DFT results

PBEsol ΔSCF on HSE06 geometries gives a C atom (bonded to 1 C at 1.57 Å and 3 Si at 1.94 to 1.95 Å; 1.7 Å from the defect's centre; 3.2 Å into the 4H-SiC from the interface at the C face (000-1) of 4H-SiC) at a Si vacancy (charge +1; spin moment 1 μB; 3.9 Å into the 4H-SiC from the interface at the C face (000-1) of 4H-SiC) in a stack of SiO2/4H-SiC stack with (0001) and (000-1) interfaces (model 4) (remark: atoms' shifts narrowly missed their lab check; one small model of the interface; atoms move off their sites) an initial-state component of the C 1s binding-energy shift, referenced to the average peak position inside pristine 4H-SiC of 1.23 eV and a core-hole relaxation contribution to the C 1s chemical shift vs. the defect-free 4H-SiC interior average of -0.07 eV.

PBEsol on rescaled r2SCAN geometries gives TaN [P-6m2] (remark: not checked against measurements) a bulk ballistic G/A along [0001] (T = 300 K) of 0.0320 ×10¹⁵ S/m².

ωB97M-V without VV10//ωB97X-D3(BJ) predicts that gaseous InMe2(dmae) (name: (2-dimethylaminoethoxo)dimethylindium) (remark: not checked against measurements) has an isotropic static electronic polarizability of 18.2 Å3.

harmonic transition-state theory on rev-vdW-DF2 predicts that the reaction Ir(EtCp)(chd)* + O* → Ir(cyclo[CH2CHCHCHCHCH])(EtCp)* + OH* on Ir(111) precovered with 7.4 O per nm² (1.61 nm² cell, chd: 1,3-cyclohexadiene) (remark: this method missed its lab check on clean surfaces' barriers; includes a transfer of charge that depends on the cell, and is probably overstated; an adsorbed state may be short-lived; the barrier may be too high, as the path starts above the reactants' lowest state; may be too fast, as any rise to the separated fragments isn't counted) has a log10(kf/s⁻¹) at 200 °C, per site at unit coverages of 4.1, a log10(kf/s⁻¹) at 300 °C, per site at unit coverages of 5.6 and a log10(kf/s⁻¹) at 400 °C, per site at unit coverages of 6.7.

HSE06 ΔSCF on r2SCAN geometries gives a vacancy–Al defect pair (V_Ga–Al_Ga) in GaN (gallium nitride) (charge -3, atom: Ga with 4 N at 1.85 to 1.99 Å, 3.1 Å from the defect) (remark: such values missed their lab check, which had only other elements) a Ga 2p core-electron binding energy shift (ΔCEBE) relative to the pristine lattice of -1.44 eV.

harmonic transition-state theory on RPBE//rev-vdW-DF2 gives SiBrN(CH3)2* → SiN(CH3)2* + Br* on the Si-terminated tetragonal WSi2(112) surface a log10 of the forward rate coefficient in s⁻¹ at 200 °C of 10.1, a log10 of the forward rate coefficient in s⁻¹ at 300 °C of 10.5, a log10 of the forward rate coefficient in s⁻¹ at 400 °C of 10.8 and a common logarithm of the rate constant of the back reaction in s⁻¹ per site, at 300 °C and unit coverages of 7.3.

harmonic transition-state theory on rev-vdW-DF2 predicts that the reaction Al(N(CH3)2)(CH3)2* → Al(N(CH3)2)(CH3)* + CH3* on Mo(321) (remark: this method missed its lab check on barriers) has a log10 of the forward rate coefficient in s⁻¹ at 200 °C of 12.7, a log10 of the forward rate coefficient in s⁻¹ at 300 °C of 12.8, a log10 of the forward rate coefficient in s⁻¹ at 400 °C of 12.9, a common logarithm of the rate constant of the back reaction in s⁻¹ per site, at 300 °C and unit coverages of 6.0 and a log10 of the reactive sticking coefficient at 300 °C of 0.0.

PBEsol on HSE06 geometries gives a Zn–Zn defect pair (Zn_Ga–Zn_Ga) in monoclinic InGaZnO4 (IGZO) [P2/m] (Ga and Zn ordered in rows, charge +1, spin 3/2, about Cs symmetry, nucleus: In with 6 O at 2.15 to 2.23 Å, 6.59 Å from the atom with the most spin) (remark: a mean over unlike nuclei or directions) an indium-115 quadrupole coupling constant eQV_zz/h of 177 MHz and a N↑ − N↓ in the atom's Voronoi cell of 0.000 electrons.

DD-PBE0 predicts that an O vacancy holding two H in amorphous In-Zn oxide (In:Zn = 5:1) (mean over sites) (remark: a learned potential made the glass; not checked against measurements) has a reaction energy per H for filling the vacancy from H2 gas (negative = favorable), charge state +2 when empty and 0 when filled, Fermi level at the CBM of 0.39 eV and a reaction energy per H for filling the vacancy from H2 gas (negative = favorable), charge state 0 when empty and 0 when filled, Fermi level at the CBM of 0.05 eV.

r2SCAN+rVV10 predicts that a single Mo atom adsorbed on a pseudomorphic Ag bilayer on Ru(0001) (remark: this method missed its lab check on metal adatoms; a lower site may have been missed; the adatom is metastable, as it's lower once it enters or rearranges the surface; the added element's arrangement is assumed) has an adsorption energy referenced to the isolated gas-phase atom (negative if bound) of -2.034 eV.

ωB97X-D3(BJ) predicts that gaseous LaF3⁺ (doublet, cation of: lanthanum trifluoride) has an E_ZPE of 0.119 eV.

r2SCAN+rVV10//rev-vdW-DF2 gives the elementary step SiHF2* + * → SiF2* + H* on Rh(111) (remark: the same calculation in rev-vdW-DF2 missed its lab check; the saddle is mainly another motion than the bond's breaking; the slab's lower magnetic state isn't used) an activation energy (Ea) relative to the adsorbed reactant state of 0.03 eV.

RPBE on rescaled r2SCAN geometries predicts that a free-standing 0.64 nm thick (110) film of IrAl [Pm-3m] (3 atomic layers, with 7.9 F atoms/nm² adsorbed in an ordered layer on the top face, 300 K, current along [001]) (remark: not checked against measurements) has a G_ball/W of 6.97 G₀/nm, a Sharvin conductance per unit cross section GSh/A of 0.840 ×10¹⁵ S/m², a ballistic conductance per unit area relative to bulk of 2.43, a CRTA conductivity divided by the bulk value at identical τ of 2.06 and a ballistic conductance normalized to the clean-film value in the same crystallographic direction of 0.806.

a mean-field microkinetic model on rev-vdW-DF2 (worse than guessing on published processes) gives thermal atomic layer deposition of RhSi from [RhCl(CO)2]2 and then SiH3N(CH3)2 on the silicon-terminated RhSi(011) surface (MnP structure, b < a < c) (doses: 10 Pa for 2 s then 100 Pa for 10 s, with 5 s purges) (remark: this model missed its lab check; growth from the precursor alone may be false; the model has no sink for the precursor's carbon, so any that stays limits growth; some by-products' volatility is assumed; saturation is unsure, as dense layers rebuild the surface; the film may be impure; a dose's limit may be the assumed depth at some temperatures) a T_low of the atomic layer deposition window, scanned from 50 to 400 °C of 275 °C.

r2SCAN+rVV10 predicts that 6-atom Cu cluster on the Al(111) surface (most stable configuration found, no reaction with the surface) (remark: this method missed its lab check) has a cluster binding energy per atom vs. separated adatoms on the surface (positive = bound) of 0.58 eV, a reaction energy for cluster(N) → cluster(N−1) + isolated adatom, all adsorbed of 0.78 eV, an E/atom above the bulk metal of 0.48 eV, a mean adsorption energy per atom relative to free atoms (positive = exothermic) of 3.66 eV, an E_4 + E_2 − EN (adsorbed clusters, N the total number of atoms) of 1.05 eV and an E_3 + E_3 − EN (adsorbed clusters, N the total number of atoms) of 0.91 eV.

ωB97M-V//r2SCAN+rVV10 predicts that dicobalt hexacarbonyl tert-butylacetylene adsorbed on β-Si3N4(0001) with 6.0 OH and 6.0 NH per nm² (adsorbed without dissociation, 0.67/nm²) (remark: not checked against measurements; the surface is metastable, as it has a lower form) has an adsorption energy, defined as E(adsorbate/surface) − E(surface) − E(free adsorbate) of -0.97 eV.

r2SCAN+rVV10 gives a gain peak (mostly the C-F stretch of CF bonded to C and two F) in the infrared difference spectrum (after less before, reacting groups only, field normal to the surface, 20 cm-1 line width) of the step OH* + CF3COOH → O2CCF3* + H2O on hydroxylated monoclinic HfO2(-111) with terminal and bridging OH densities of 2.3 and 2.3 nm⁻² respectively (slab model with a cell area of 1.3 nm²) (remark: not checked against measurements; the product may have lower forms) an integrated absorption intensity A gained per cell, as for one IR line of equal height of 130 km/mol.

r2SCAN+rVV10 predicts that Hf(OiPr)4 adsorbed on amorphous SiO2 with 2.1 OSiMe3 and 2.1 OH per nm² (coverage 0.69 per nm², intact) (remark: not checked against measurements; one small patch, and a learned potential made the glass; counts from the monomer, though the vapour can be largely dimers; the surface is metastable, as it has a lower form; at best metastable, as a reacted form is lower in r2SCAN+rVV10) has an adsorption energy, defined as E(adsorbate/surface) − E(surface) − E(free adsorbate) of -1.11 eV.

HSE06-D3(BJ)//r2SCAN+rVV10 with a ωB97M-V cluster correction predicts that the reaction Si-H* + Si2H6 → Si-SiH3* + SiH4 (ligand exchange on a hydrogen-ended surface) on hydrogen-passivated Si(100)-2×1 surface with one H bonded to each dimer Si atom (computational cell spanning 1.18 nm^2) (remark: not checked against measurements) has an activation energy from the adsorbed state of 2.60 eV, a barrier height measured from the separated reactants of 2.09 eV, an Ea,rev (from adsorbed products) of 2.67 eV and an overall barrier height including desorption, max(Ej − Ei) over all states i and later states j of 2.60 eV.

r2SCAN + a Boltzmann size-effect model gives nickeline (nickel arsenide) ((10-11) single crystal, transport along [-12-10], fully diffuse surface scattering (p = 0)) (remark: not checked against measurements; its bulk resistivity comes from a calculation that missed its lab check; the lattice has imaginary phonons at 295 K in one or more functionals) a line resistivity at 295 K (5 nm CD, aspect ratio 1) of 35.8 micro-ohm cm, a line resistivity at 295 K (10 nm CD, aspect ratio 1) of 25.0 micro-ohm cm and a line resistivity at 295 K (20 nm CD, aspect ratio 1) of 19.8 micro-ohm cm.

RPBE-D3//r2SCAN+rVV10 gives HF adsorbed on fluorinated bixbyite Y2O3(111), with 3.1 bridging F per nm² (coverage 0.52 per nm², reacted: split into F (on Y) and H (on O), 1 F-H bond opened) (remark: not checked against measurements; other products may be lower) an adsorption energy with surface reaction, referenced to the gas-phase molecule (exothermic negative) of -2.06 eV.

rev-vdW-DF2 predicts that gaseous Co2(CO)8 (from the crystal with space group P21/m, 4 formula units per primitive cell) has a permanent dipole moment of 1.11 D, a lowest harmonic frequency ω_min of 27 1/cm, a mean Co–C bond distance of 1.855 Å and a mean bridged Co-Co distance of 2.518 Å.

transition-state theory on RPBE with r2SCAN+rVV10's prefactor predicts that Cu/Cu(111), single adatom at a B-type step with alternating Cu and Zn edge atoms (remark: the same calculation in r2SCAN+rVV10 missed its lab check on barriers; the added element's arrangement is assumed) has a per-path rate constant for interlayer hopping down the step at 25 °C of 88000 s⁻¹, a per-path rate constant for interlayer hopping down the step at 100 °C of 2.7e+06 s⁻¹, a per-path rate constant for interlayer hopping down the step at 250 °C of 1.3e+08 s⁻¹ and a per-path rate constant for interlayer hopping down the step at 400 °C of 1.2e+09 s⁻¹.

HISS gives antisite N on the Al sublattice in AlN (aluminum nitride) (spin magnetic moments of 2 and 1 μB in charge states -2 and -3, respectively, metastable in charge state -3) (remark: such values missed their lab check) a vertical luminescence energy for conduction-band electron capture, initial defect charge -2 of 0.24 eV, an E_abs for electron photoemission to the conduction band from q = -3 (vertical) of 3.48 eV, a vertical PL energy, valence band hole captured by the defect at q = -3 of 3.14 eV and a vertical absorption energy for exciting a valence band electron to the defect at charge -2 of 6.38 eV.